Calculated properties

Task: estimate the RPBE result for Cu diffusion along the coincidence interface of Ru(0001) with Al-terminated α-Al2O3(0001) (domain-matched at 3:1 surface unit cells, 30° twist, Al2O3 carrying strains of -1.6% and -1.6%) (remark: the same calculation in r2SCAN missed its lab check; an idealized interface; the cell's two interfaces act on each other across the thin layer).
Answer: Cu–V pair migration energy along [2-1-10] (Ru sites) 2.10 eV, Cu–V pair migration energy along [01-10] (Ru sites) 2.10 eV, energy barrier for Cu interstitial or interstitialcy migration along [2-1-10] 1.16 eV and energy barrier for Cu interstitial or interstitialcy migration along [01-10] 1.16 eV